First-principles data

| Compound | System | Functional | Remark | Result |
|---|---|---|---|---|
| cubic In2O3 | B replacing In (BIn), C2-symmetric In site, charge +3, 1 unpaired electron, B relaxed off the site, no free-carrier scattering, 1e20 defects/cm³ | PBEsol (partly with r2SCAN force constants) + T-matrix and Boltzmann transport | the same calculation in r2SCAN missed its lab check on dopants that give free carriers; leaves out scattering by the defect's spin or reorientation; rough, as an atom is too loosely held to be harmonic | lattice thermal conductivity at room temperature with defect scattering from the mass difference only 12.2 W m-1 K-1 |
| the gas-phase dissociation WO2(OtBu)2 → WO2(OtBu) + OtBu | - | PBE0-D3(BJ)//ωB97X-D3(BJ) | not checked against measurements | D_0 4.72 eV |